DFT results

| crystal | space group | system | method | remark | result |
|---|---|---|---|---|---|
| the gas-phase dissociation Ru(O)H⁺ → RuH + O⁺ | - | - | ωB97M-V//ωB97X-D3(BJ) | not checked against measurements; a ground state's spin is unsure | dissociation energy at 0 K 9.47 eV |
| an SnS-type monolayer of SnTe | - | at +4% strain along the armchair axis with the other axis held, in a form with the cell's two metals shifted opposite ways, on the polar form's lattice | r²SCAN+rVV10 | not checked against measurements | energy relative to the polar phase 67.68 meV per 4-atom cell |
| monoclinic HfO₂ | P2₁/c | C_O-C_O associate, charge -2, at a 4-fold site of O and a 3-fold site of O, C1 symmetry, local vibrational mode: the 2nd highest of 2 | RPBE at r²SCAN's lattice | its lab check passed, but had no case like this; may lie within the host's longitudinal optical band | harmonic wavenumber 820 1/cm |
| HfZrO4 | Pc | Si on Hf's site next to interstitial H, polar orthorhombic phase, Hf and Zr in alternate (001) planes, charge -1, C1 symmetry, local vibrational mode: the 3rd highest of 6, a bend or wag of H across its bond to Si | HSE06 at r²SCAN's lattice | - | harmonic wavenumber 946 1/cm |
| wurtzite Ga0.75Sc0.25N with Y on 4.17% of the cation sites | - | stress-free, one quasi-random Ga34Sc12Y2N48 cell, lowest unconstrained path found for polarization reversal in 48 formula units | HSE06 on r²SCAN+rVV10 geometries | - | theoretical band-gap energy (at the transition state) 3.2 eV |
| Ge-doped m-Hf₀.₅Zr₀.₅O₂ (P21/c), 6.25 cat% Ge | - | polar-phase (001) in-plane lattice, ε_∥ = +3%, this phase in its lowest-energy epitaxial orientation, single quasirandom Hf₁₅Zr₁₅Ge₂O₆₄ supercell | r²SCAN+rVV10 | - | effective coordination number of Ge 5.1; mean bond distance of Ge to its bonded neighbours 1.904 Å; effective coordination number of Hf 6.4; mean bond distance of Hf to its bonded neighbours 2.125 Å; effective coordination number of Zr 6.4; mean bond distance of Zr to its bonded neighbours 2.135 Å |
| second intermediate in the aqueous cleavage of the Si-Si bond of Si(SiH3)(OH)2-SiH3 (a cluster model of silicon) by water (helped by F⁻) | - | 3 further explicit waters, etchant at 1 mol/L, associative path; at this point: with the bond broken and a new group on the center | B3LYP-D4/C-PCM | - | r(Si–Si_leaving) 4.318 Å |
| decomposition of surface-bound NH₂NH to surface-bound NHNH and hydrogen adatom on Cu(111) | - | - | r²SCAN+rVV10//rev-vdW-DF2 | the same calculation in rev-vdW-DF2 missed its lab check | activation barrier relative to the adsorbed reactant 1.62 eV |
| unimolecular decomposition of MoOI₂(g) to MoI₂(g) and O(g) | - | - | ωB97M-V//ωB97X-D3(BJ) | not checked against measurements | bond dissociation energy at 0 K 6.44 eV |
| Ge-doped polar orthorhombic ZrO₂ (Pca2₁) with Ge on 6.25% of cation sites | - | (001) growth plane, +1% biaxial strain, disorder represented by a single quasi-random Zr₃₀Ge₂O₆₄ supercell | LDA | not checked against measurements | ε_r^S (static, mean) 27.2; out-of-plane static dielectric constant at fixed strain 30.1; average ion-clamped dielectric constant ε_∞ 5.44; static relative permittivity ε_r along the long axis a at constant strain 21.0; ε_22(0), electronic plus ionic, at fixed strain 30.3; static dielectric constant along the polar c axis at fixed strain 30.1 |
| one lead atom on an unsupported 1H-phase NbS₂ monolayer with one sulfur vacancy on the upper side | - | - | r²SCAN+rVV10 on rev-vdW-DF2 geometries | not checked against measurements; noisy, as this method makes the sheet falsely magnetic | energy barrier for penetration through the sheet from above, measured from the landing site 5.54 eV; crossing barrier from the lower face to the upper face, with the landed adatom as initial state 5.51 eV |
| gas-phase dissociative electron attachment e⁻ + SnCl3(SMe) → SnCl2(SMe)⁻ + Cl | - | - | ωB97M-V//ωB97X-D3(BJ) | not checked against measurements | thermochemical threshold at 0 K -0.04 eV |
| gaseous SbOBr2⁺ | - | singlet, rearranged, cation of: dibromooxoantimony | ωB97X-D3(BJ) | - | Sb–O separation 1.976 Å; shortest d(Sb–Br) 2.385 Å |
| amorphous SiOCN with 11% H | - | - | PBEsol on r²SCAN+rVV10 cells | the glass is a bond-switching model | theoretical HOMO-LUMO gap, band tails counted 4.15 eV |
| wurtzite-type GaN with calcium substituted on 8.33% and titanium on 8.33% of the cation sites | - | (0001) growth plane, -2% biaxial strain, disorder represented by a single quasi-random Ga₄₀Ca₄Ti₄N₄₈ supercell | r²SCAN+rVV10 | not checked against measurements | open-circuit LA velocity along c, v_L^D 7.81 km/s |
| hcp Ru (202̄3)[12̄10] symmetric tilt grain boundary | - | - | RPBE | the same calculation in r2SCAN missed its lab check | grain boundary energy per unit area 1.607 J/m^2 |
| TeO₂⁺ + OH + 2e⁻ channel in electron ionization of gas-phase TeO₂(OH) | - | - | PBE0-D3(BJ)//ωB97X-D3(BJ) | not checked against measurements | thermochemical threshold at 0 K 12.32 eV |
| gas-phase reaction AlF₃ + HCOOH → Al(HCOO)F₂ + HF | - | - | ωB97M-V//ωB97X-D3(BJ) | - | Eckart transmission coefficient for the highest-energy transition state at 100 °C 1; Eckart transmission coefficient for the highest-energy transition state at 200 °C 1; Eckart transmission coefficient for the highest-energy transition state at 300 °C 1; Eckart transmission coefficient for the highest-energy transition state at 400 °C 1 |
| the Σ17 (410)[001] symmetric tilt grain boundary in bcc Ta | - | - | RPBE | the same calculation in r2SCAN missed its lab check | grain boundary energy per unit area 1.363 J/m^2 |
| CaCu5-type LaCu₅ | - | (112̄0) single crystal, transport along [0001], fully diffuse surface scattering (p = 0) | r²SCAN + a Boltzmann size-effect model | not checked against measurements; its bulk resistivity comes from a calculation that missed its lab check; the phonons aren't converged | thin-film resistivity at 295 K and 5 nm thickness 18.8 micro-ohm cm; thin-film resistivity at 295 K and 10 nm thickness 16.6 micro-ohm cm; thin-film resistivity at 295 K and 20 nm thickness 15.6 micro-ohm cm |
| interstitial H in a non-crystalline In-Ga-Zn mixed oxide (In:Ga:Zn = 1:1:4 by moles of metal) | - | mean over sites, E_F = E_CBM, vs. ½H₂ | HSE06 | a learned potential made the glass; not checked against measurements; some of its traps are shallow in r2SCAN, and may ionise in a larger cell | energy required to form the defect in charge state -1 0.57 eV |
| H_i in a-In-Ga-O (In:Ga = 1:5) | - | 180-atom cell, configuration 1, Fermi energy at the conduction band edge, ½H₂ reference | HISS | a learned potential made the glass; not checked against measurements; includes a lasting rearrangement of the glass | energy of formation at the most favourable site as a hydroxyl group with two neighbouring trapped electrons (charge -1) 0.28 eV |
| Ta-Zn compound Ta₆Zn₇ | R3̄m | - | r2SCAN | - | a_hex 5.016 Å; cell dimension c referred to hexagonal axes 27.306 Å |
| hydrogenated amorphous silicon carbon nitride (SiCN:H) with 21 at.% H (model composition Si₄₆N₃₂C₂₆H₂₈) | - | one NO molecule, most favorable site in one cell, center to nearest glass atom 2.15 Å before insertion, shortest contact after insertion 2.45 Å for N–H, no thermal motion | r²SCAN+rVV10 | the glass is a bond-switching model; bonds of the glass change; the search can miss sites where the gas takes an electron or reacts; for the intact gas, which may also react with the glass | highest harmonic frequency of the guest (host atoms fixed) 1830 1/cm; 2nd highest harmonic frequency of the guest (host atoms fixed) 240 1/cm; 3rd highest guest harmonic frequency in the frozen-host approximation 170 1/cm; 4th highest harmonic frequency from the guest-only partial Hessian 90 1/cm; 5th highest harmonic frequency from the guest-only partial Hessian 80 1/cm; 6th highest harmonic frequency from the guest-only partial Hessian 60 1/cm |
| bixbyite In₂O₃ | - | S_O defect, total magnetic moment 0 μB for q = +2 and 1 μB for q = +1 | HISS | one charge is never the lowest (negative U); this method missed its lab check | charge-state transition level (+2/+1) referenced to the VBM 2.71 eV; charge-state transition level (+2/+1) under the CBM 0.84 eV |
| hcp-Ti(0001)/bcc-Mo(110) interface | - | mean of 3 small samples, listed from the bottom up, matched at 14:15 surface cells, strained by up to 0.7%, close-packed rows parallel, with about 25% of the atoms exchanged at random between the two interfacial planes | r²SCAN + Landauer transport | this method missed its lab check on sharp joins of pure metals; the mixing is imposed, and needn't be stable; may not be converged | RA 2.30 fΩ m² |
| fluorine impurity at the Σ5 (210)[001] symmetric tilt boundary in fcc rhodium | - | interstitial impurity, 1.24 impurity atoms per nm² | r2SCAN | - | minimum F-Rh internuclear distance 2.15 Å; Bader charge on the fluorine solute -0.70 e; expansion normal to the boundary relative to the clean boundary 0.07 Å |
| rupture of the Ge–Si bond of Ge(SiH₃)(OH)₂-SiH₃ (a molecular model of SiGe) by F⁻-assisted water attack in aqueous medium | - | with 3 extra explicit water molecules and 1 M etchant, via an associative route | ωB97M-V/SMD//B3LYP-D4 | this method missed its lab check; ωB97M-V's barriers for Ge and SiGe are far above those from measured etch rates | gas-phase electronic component of the free-energy barrier at 25 °C -25.0 kJ/mol; implicit solvation term in ΔG‡ (25 °C) 93.8 kJ/mol; ΔZPE term of the free-energy barrier ΔG‡ at 25 °C 4.4 kJ/mol; thermal enthalpy term in the activation free energy at 25 °C -4.8 kJ/mol; entropic contribution (−TΔS‡) to the Gibbs free energy of activation at 25 °C 64.7 kJ/mol |
| amorphous SiO₂ layer between (001)-oriented TiN electrodes with an additional 1.7 oxygen atoms per square nanometre | - | interstitial H (2.0 Å into the amorphous SiO2 from the electrode's outer plane; nearest its centre are H at 0.0 Å, Si at 1.6 Å and Ti at 2.1 Å) in a stack | PBEsol on r²SCAN geometries | atoms' shifts narrowly missed their lab check; one small model of the interface | initial-state N 1s XPS shift produced by the defect at a single atomic site 2.8 Å from its center 0.00 eV; initial-state N 1s XPS shift produced by the defect at a single atomic site 3.1 Å from its center -0.01 eV; initial-state Si 2p XPS shift produced by the defect at a single atomic site 3.2 Å from its center -0.13 eV; initial-state Ti 2p XPS shift produced by the defect at a single atomic site 3.2 Å from its center 0.11 eV; initial-state O 1s XPS shift produced by the defect at a single atomic site 3.3 Å from its center -0.01 eV; initial-state N 1s XPS shift produced by the defect at a single atomic site 3.4 Å from its center -0.05 eV |
| substitutional defect Hf_Mo in an unsupported 2H-MoS₂ sheet one monolayer thick | - | - | rev-vdW-DF2 | a lower bound, as the guest's own compounds aren't counted; not checked against measurements | neutral defect formation energy under Mo-rich conditions, with μ_Hf referenced to hcp Hf -0.13 eV; neutral defect formation energy under S-rich conditions, with μ_Hf referenced to hcp Hf -2.80 eV |
| Te-doped polar orthorhombic HfO₂ (Pca2₁) with Te on 12.5% of cation sites | - | at zero stress, single quasirandom Hf₂₈Te₄O₆₄ supercell without domain walls, tensor axes: 1 long axis, 3 along P (P = 0 in fluorite) | r2SCAN | not checked against measurements | piezoelectric stress constant e31 -1.74 C/m²; piezoelectric stress constant e32 -1.04 C/m²; piezoelectric stress constant e15 -0.50 C/m²; piezoelectric stress constant e24 0.63 C/m² |
| gas-phase reaction Sb(OiPr)3 + H2O → Sb(OH)(OiPr)2 + iPrOH | - | - | transition-state theory on r²SCAN-D4//PBE0-D3(BJ) | not checked against measurements; the barrier from the reactants' complex may be much higher | common logarithm of the pseudo-unimolecular rate constant in s⁻¹ at 200 °C with the co-reactant at 100 Pa -0.6; common logarithm of the pseudo-unimolecular rate constant in s⁻¹ at 300 °C with the co-reactant at 100 Pa -0.2; common logarithm of the pseudo-unimolecular rate constant in s⁻¹ at 400 °C with the co-reactant at 100 Pa 0.1 |